Calculated properties

O-vacancy defect near the interface of an amorphous Al2O3 film on amorphous InGa3Zn2O8, 2.6 Å from interface 1 in a-InGa3Zn2O8, coordinated by 1 Ga and 2 Zn by DFT-HSE06 (remark: one site in one model; one charge is only metastable; the glass itself may hold the carrier; includes a wider rearrangement of the stack; not converged with the cell's size; a lower structure may be missing; this method missed its lab check) → transition level above valence band of amorphous InGa3Zn2O8 (+2/+1) 3.22 eV, transition level below conduction band of amorphous InGa3Zn2O8 (+2/+1) -0.36 eV, transition level above valence band of amorphous Al2O3 (+2/+1) 2.98 eV, transition level below conduction band of amorphous Al2O3 (+2/+1) 2.46 eV